formula	symmetry	system	method	result
Ta2TiMoSi4	Pmm2	+1% uniaxial strain along [010], other dimensions held	PBEsol	density of states within about 0.2 eV of the Fermi level 0.438 states/eV per atom; energy relative to the unstrained cell 1.521 meV/atom; uniaxial stress, positive in tension 3.457 GPa
rhombohedral TiScP₂	R3̄m, No. 166	same cell size and shape as ScHfP₂	PBEsol	density of states within about 0.2 eV of the Fermi level 0.559 states/eV per atom; mean Fermi velocity 4.002 10⁵ m/s; shear modulus (Hill average) 64.70 GPa; Young's modulus (Hill average) 157.0 GPa; elastic constant C11 172.9 GPa; elastic constant C12 42.23 GPa
tetragonal Bi₂Tl₂Ca	I4/mmm, No. 139	-	r2SCAN-L	density of states within about 0.2 eV of the Fermi level 0.507 states/eV per atom
rhombohedral VSeS	R3̄m, No. 166	same cell size and shape as TaSeS	LDA	density of states within about 0.2 eV of the Fermi level 0.560 states/eV per atom; spin polarisation near the Fermi level 36.82 %; largest spin moment on one atom 1.053 μB
monoclinic Al₅Cu₃	C2/m, No. 12	at 4 GPa	PBEsol	density of states within about 0.2 eV of the Fermi level 0.323 states/eV per atom
RuCoNi2	Imm2	-1.5% uniaxial strain along [001]	r2SCAN	density of states within about 0.2 eV of the Fermi level 0.889 states/eV per atom; mean Fermi velocity 3.039 10⁵ m/s; spin polarisation near the Fermi level -52.19 %; largest spin moment on one atom 1.861 μB
orthorhombic In₂Ce₂La	Imm2, No. 44	-	PBEsol	density of states within about 0.2 eV of the Fermi level 2.469 states/eV per atom; spin polarisation near the Fermi level 59.25 %; largest spin moment on one atom 0.638 μB
tetragonal CuCo₈	I4/mmm, No. 139	-	r2SCAN	density of states within about 0.2 eV of the Fermi level 0.655 states/eV per atom; spin polarisation near the Fermi level -63.08 %; largest spin moment on one atom 1.842 μB